DFT results

CaTlSbI4Br2 [C2] was studied in PET-MAD-S 1.6 (machine-learned potential) (remark: without LO-TO splitting), where its highest Γ-point phonon frequency equals 193 cm^-1. Within HSE06, magnesium copper aluminum selenide (Mg$_{2}$CuAlSe$_{4}$) [I$\bar{4}$2m, no. 121] (+3% biaxial strain in the (100) plane, other dimensions held) (remark: without LO-TO splitting) is found to have a highest Γ-point phonon frequency of 336 cm^-1. Mg$_{2}$Sc$_{2}$Si$_{2}$O [I4/mmm, no. 139] was studied in GGA-PBEsol (remark: without LO-TO splitting), where its highest Γ-point phonon frequency equals 533 cm^-1. TiCuAl [P63/mmc] was studied in MACE-MPA-0 (machine-learned potential) (remark: without LO-TO splitting), where its highest Γ-point phonon frequency equals 328 cm^-1.